Q: What does HSE06 on r2SCAN geometries give for an H atom (neighbours Zn at 1.67 Å (which has 3 O), Zn at 1.74 Å (4 O), Zn at 2.22 Å (4 O); nearest O at 2.41 and 2.65 Å) at interstitial H (charge -1; as H on metal; nearest metals Zn at 1.7 Å, Zn at 1.7 Å, Zn at 2.2 Å, Zn at 2.8 Å and Zn at 3.4 Å) in amorphous Ga-Zn oxide (Ga:Zn = 1:5) (remark: such values missed their lab check, which had only other elements; a learned potential made the glass; usually not the lowest form at this charge)?
A: The quadrupole coupling C_Q of ²H is 0.054 MHz and the field-gradient asymmetry η is 0.25.

Q: What does r2SCAN give for an O atom (bonded to 3 In at 2.12 to 2.20 Å) in amorphous 4:1:1 indium-gallium-zinc oxide (defect-free, quenched sample 5) (remark: such values missed their lab check; a learned potential made the glass)?
A: The quadrupole coupling C_Q of ¹⁷O is 3.25 MHz and the field-gradient asymmetry η is 0.60.

Task: estimate the PBEsol result for the band of the Si-H stretch of SiH bonded to Ge and two Si (one mode per cell) beside the reacting site before the step BH3(g) → BH2* + H* (at two bonded surface atoms (bare Ge and bare Ge)) on otherwise H-covered Si(110) (1.3 nm² cell) (remark: not checked against measurements).
Answer: infrared intensity (per cell, field normal to the surface) 8.6 km/mol

Task: estimate the rev-vdW-DF2 result for Si2H6(ads) → 2 SiH3(ads) on Ru(10-15) with 5.9 preadsorbed Si atoms per nm² (1.35 nm² cell) (remark: this method missed its lab check on clean surfaces' barriers; an adsorbate has partly split; an adsorbed state may be short-lived; it may split as it lands).
Answer: activation barrier from the adsorbed reactant 0.22 eV